According to GFN1-xTB (tight binding), NbS₂Se₂W [P3m1] has a near-Fermi-level density of states (DOS, window half-width ≈ 0.4 eV) of 0.523 states/eV per atom.

According to DFT-PBEsol, a (001) slab of AgLi₂Sn₂ (thickness ≈ 10 Å, indices referred to the ordered cell, Na substituted for the outermost Li) has a workfunction of 3.26 eV.

At the rev-vdW-DF2 level, the rock-salt InN (0 0 1) surface [Fm3̄m] (13.9 Å thick film) (remark: doubtful) shows a near-Fermi-level density of states (DOS, window half-width ≈ 0.2 eV) of 0.060 states/eV per atom.

At the DFT-r2SCAN level, a neutral yttrium-on-indium antisite in AuCu3-type In₃Y (periodic cell with 32 atoms) shows an average outward displacement of the defect's nearest neighbors of 0.025 Å and a largest displacement magnitude among host-lattice atoms of 0.136 Å.